sublimation Ti2(C8H14NO2)2(OiPr)6(s) → Ti2(C8H14NO2)2(OiPr)6(g) (C8H14NO2 has SMILES COCCN=C(C)C=C(C)[O-]), molecular crystal, space group P-1, 1 formula unit per primitive cell, hypothetical packing copied from the Zr analogue; rev-vdW-DF2 (remark: this method missed its lab check on differences between like compounds; probably too high, as the crystal has no thermal expansion or disorder; a very soft mode may overstate the entropy and pressure); sublimation entropy at 298 K and 1 bar 326 J/(mol K)
solid Os(C8H10O)(acac)2 (C8H10O has SMILES C1=CC2CC=CC(C1)O2), molecular crystal, space group P-1, 2 formula units per primitive cell, hypothetical packing copied from the Ru analogue; rev-vdW-DF2 (remark: this method missed its lab check on differences between like compounds; probably too high, as the crystal has no thermal expansion or disorder); sublimation entropy at 298 K and 1 bar 256 J/(mol K)